Computed values

amorphous SiO2 with 4.1 OH per nm², reaction O-H* + WF6 → O-WF5* + HF at a full inhibitor layer of (dimethylamino)trimethylsilane (bound by SiMe3(NMe2) + H* → SiC3H9* + C2H7N; 2.8 per nm²), less one molecule per cell,, 1.45 nm² cell, gas at 10 Pa by transition-state theory on rev-vdW-DF2//r2SCAN+rVV10 (remark: not checked against measurements; one patch of a glass that a learned potential made; the slab has a lower form; with estimated vibrations) → log10(net TOF / s⁻¹) at 250 °C, without competing reactions -8.0, log10(net TOF / s⁻¹) at 400 °C, without competing reactions -6.2, log10(net TOF / s⁻¹) at 550 °C, without competing reactions -5.1
non-crystalline Si₃N₄ with 4.3 surface NH₂ and 4.3 surface NH per square nanometer, reaction N-H* + Hf(MeCp)2Me(OMe) → N-Hf(MeCp)2(OMe)* + CH4 (Hf(MeCp)2Me(OMe) = methoxo(methyl)bis(methylcyclopentadienyl)hafnium) at a full inhibitor layer of acetylacetone (enol) (bound by Hacac + NH2* → C5H7O2* + NH3; 3.4 per nm²), less one molecule per cell,, 1.16 nm² surface unit cell, gas-phase pressure of 10 Pa by transition-state theory on rev-vdW-DF2//r2SCAN+rVV10 (remark: not checked against measurements; an unconfirmed saddle; its edge-sharing tetrahedra may be unusually reactive; one patch of a glass that a learned potential made; the separated products may be too high; the slab has a lower form; with estimated vibrations) → log10(net TOF / s⁻¹) at 150 °C, without competing reactions -21.4, log10(net TOF / s⁻¹) at 250 °C, without competing reactions -18.2, log10(net TOF / s⁻¹) at 350 °C, without competing reactions -16.1